{"compound": "CoPdPt₂ (102) surface", "space_group": "#123", "method": "RPBE", "remark": "on (102), nearest to Co", "activation barrier Ea for dissociating gaseous O₂ on the surface, calculated with the RPBE functional [eV]": 0.13}
{"compound": "CoPt₂Cu (0001) surface", "space_group": "#166", "method": "RPBE", "remark": "on the Cu side of (0001), nearest to Cu", "activation barrier Ea for dissociating gaseous O₂ on the surface, calculated with the RPBE functional [eV]": 0.01}
{"compound": "Pt2Ag3", "space_group": "R-3m", "system": "(0001) surface", "method": "RPBE", "remark": "on (0001), next to Ag", "activation barrier Ea for dissociating gaseous O₂ on the surface, calculated with the RPBE functional [eV]": 1.51, "transition-state energy ETS for dissociative adsorption of O₂ with the RPBE functional [eV]": 1.51, "DFT-RPBE energy of side-by-side O₂ dissociation products [eV]": 1.18}